Q: What does DFT-LDA give for wurtzite AlN doped with 16.7% Sb on the cation sites (stress-free, one quasi-random Al40Sb8N48 cell, single domain) (remark: not checked against measurements; the gap is narrow, which makes responses unsure)?
A: The piezoelectric tensor component e33 is 1.02 C/m², the piezoelectric tensor component e31 is -0.25 C/m², the piezoelectric tensor component e15 is -0.22 C/m² and the piezoelectric stress constant e31,f of a clamped thin film is -0.57 C/m².

Q: What does HSE give for wurtzite GaN with Zn on 8.33% of the cation sites and Hf on 8.33% of the cation sites (stress-free, one quasi-random Ga40Zn4Hf4N48 cell, single domain) (remark: not checked against measurements)?
A: The piezoelectric tensor component e33 is 1.19 C/m², the piezoelectric tensor component e31 is -0.49 C/m², the piezoelectric tensor component e15 is -0.27 C/m² and the piezoelectric stress constant e31,f of a clamped thin film is -0.87 C/m².

Task: estimate the GGA-PBEsol result for polar orthorhombic (Pca21) Hf0.5Zr0.5O2 with Lu on 6.25% of the cation sites and compensating vacancies on 1.56% of the O sites ((111) film at 0% biaxial strain, one quasi-random Hf15Zr15Lu2O63 cell, single domain, axis 1 the long one and 3 along the polarization as counted from fluorite) (remark: not checked against measurements).
Answer: piezoelectric tensor component e33 -1.19 C/m², piezoelectric tensor component e31 -1.20 C/m², piezoelectric tensor component e32 -1.40 C/m², piezoelectric tensor component e15 -0.17 C/m² and piezoelectric tensor component e24 0.71 C/m²

Q: What does r²SCAN give for polar orthorhombic (Pca21) Hf0.5Zr0.5O2 with Lu on 12.5% of the cation sites and Ta on 12.5% of the cation sites (stress-free, one quasi-random Hf12Zr12Lu4Ta4O64 cell, single domain, axis 1 the long one and 3 along the polarization as counted from fluorite) (remark: not checked against measurements)?
A: The piezoelectric tensor component e33 is -1.43 C/m², the piezoelectric tensor component e31 is -2.21 C/m², the piezoelectric tensor component e32 is -1.68 C/m², the piezoelectric tensor component e15 is -0.36 C/m² and the piezoelectric tensor component e24 is 0.69 C/m².

Task: estimate the DFT-LDA result for wurtzite GaN with Be on 16.7% of the cation sites and Zr on 16.7% of the cation sites (stress-free, one quasi-random Ga32Be8Zr8N48 cell, single domain) (remark: not checked against measurements).
Answer: piezoelectric tensor component e33 2.23 C/m², piezoelectric tensor component e31 -0.68 C/m², piezoelectric tensor component e15 -0.25 C/m² and piezoelectric stress constant e31,f of a clamped thin film -1.68 C/m²

Q: What does DFT-LDA give for wurtzite AlN with 12.5% Ca on the cation sublattice compensated by V_N on 4.17% of N sites (stress-free, one quasi-random Al42Ca6N46 cell, single domain) (remark: not checked against measurements)?
A: The piezoelectric tensor component e33 is 1.84 C/m², the piezoelectric tensor component e31 is -0.69 C/m², the piezoelectric tensor component e15 is -0.45 C/m² and the piezoelectric stress constant e31,f of a clamped thin film is -1.43 C/m².

Task: estimate the r2SCAN+rVV10 result for wurtzite AlN co-doped with Ca (8.33% of cation sites) and Zr (8.33% of cation sites) ((0001) film at 0% biaxial strain, one quasi-random Al40Ca4Zr4N48 cell, single domain) (remark: not checked against measurements).
Answer: piezoelectric tensor component e33 1.73 C/m², piezoelectric tensor component e31 -0.65 C/m², piezoelectric tensor component e15 -0.36 C/m² and piezoelectric stress constant e31,f of a clamped thin film -1.36 C/m²

Q: What does DFT-LDA give for Fe-substituted polar orthorhombic ZrO2 with Fe on 6.25% of cation sites and 1.56% of the O sites vacant to compensate it (stress-free, one quasi-random Zr30Fe2O63 cell, single domain, axis 1 the long one and 3 along the polarization as counted from fluorite) (remark: not checked against measurements)?
A: The piezoelectric tensor component e33 is -1.38 C/m², the piezoelectric tensor component e31 is -0.72 C/m², the piezoelectric tensor component e32 is -1.64 C/m², the piezoelectric tensor component e15 is -0.09 C/m² and the piezoelectric tensor component e24 is 0.91 C/m².

Task: estimate the GGA-PBEsol result for wurtzite GaN with Y on 16.7% of the cation sites ((0001) film at -1% biaxial strain, one quasi-random Ga40Y8N48 cell, single domain) (remark: not checked against measurements).
Answer: piezoelectric tensor component e33 1.11 C/m², piezoelectric tensor component e31 -0.63 C/m², piezoelectric tensor component e15 -0.41 C/m² and piezoelectric stress constant e31,f of a clamped thin film -1.07 C/m²

Task: estimate the r²SCAN result for wurtzite AlN with Ga on 8.33% of the cation sites and La on 8.33% of the cation sites (stress-free, one quasi-random Al40Ga4La4N48 cell, single domain) (remark: not checked against measurements).
Answer: piezoelectric tensor component e33 1.44 C/m², piezoelectric tensor component e31 -0.52 C/m², piezoelectric tensor component e15 -0.46 C/m² and piezoelectric stress constant e31,f of a clamped thin film -0.98 C/m²

Task: estimate the HSE result for wurtzite AlN doped with 25% Er on the cation sites (stress-free, one quasi-random Al36Er12N48 cell, single domain) (remark: not checked against measurements).
Answer: piezoelectric tensor component e33 1.93 C/m², piezoelectric tensor component e31 -0.73 C/m², piezoelectric tensor component e15 -0.36 C/m² and piezoelectric stress constant e31,f of a clamped thin film -1.62 C/m²

Task: estimate the r2SCAN+rVV10 result for polar orthorhombic (Pca21) ZrO2 with uncompensated vacancies on 1.56% of the O sites ((001) film at -2% biaxial strain, Zr32O63 cell, single domain, axis 1 the long one and 3 along the polarization as counted from fluorite) (remark: not checked against measurements).
Answer: piezoelectric tensor component e33 -1.22 C/m², piezoelectric tensor component e31 -0.88 C/m², piezoelectric tensor component e32 -1.98 C/m², piezoelectric tensor component e15 -0.06 C/m² and piezoelectric tensor component e24 0.84 C/m²

Task: estimate the r2SCAN+rVV10 result for wurtzite-structure AlN with 6.25% cation-site occupancy by silicon and 2.08% charge-compensating metal-site vacancies ((0001) film at -3% biaxial strain, one quasi-random Al44Si3N48 cell, single domain) (remark: not checked against measurements).
Answer: piezoelectric tensor component e33 1.03 C/m², piezoelectric tensor component e31 -0.75 C/m², piezoelectric tensor component e15 -0.54 C/m² and piezoelectric stress constant e31,f of a clamped thin film -1.00 C/m²

Task: estimate the DFT-LDA result for La-substituted polar orthorhombic Hf0.5Zr0.5O2 with La on 12.5% of cation sites and 3.12% of the O sites vacant to compensate it ((001) film at +2% biaxial strain, one quasi-random Hf14Zr14La4O62 cell, single domain, axis 1 the long one and 3 along the polarization as counted from fluorite) (remark: not checked against measurements; the polar phase is strongly distorted).
Answer: piezoelectric tensor component e33 -1.23 C/m², piezoelectric tensor component e31 -1.26 C/m², piezoelectric tensor component e32 -1.54 C/m², piezoelectric tensor component e15 -0.10 C/m² and piezoelectric tensor component e24 0.58 C/m²

Q: What does GGA-PBEsol give for wurtzite GaN co-doped with Zn (33.3% of cation sites) and Ta (16.7% of cation sites) (stress-free, one quasi-random Ga24Zn16Ta8N48 cell, single domain) (remark: not checked against measurements)?
A: The piezoelectric tensor component e33 is 1.41 C/m², the piezoelectric tensor component e31 is -0.43 C/m², the piezoelectric tensor component e15 is -0.17 C/m² and the piezoelectric stress constant e31,f of a clamped thin film is -1.03 C/m².

Task: estimate the DFT-LDA result for wurtzite ZnO doped with 16.7% Mg on the cation sites ((0001) film at -1% biaxial strain, one quasi-random Zn40Mg8O48 cell, single domain) (remark: not checked against measurements).
Answer: piezoelectric tensor component e33 1.24 C/m², piezoelectric tensor component e31 -0.74 C/m², piezoelectric tensor component e15 -0.56 C/m² and piezoelectric stress constant e31,f of a clamped thin film -1.36 C/m²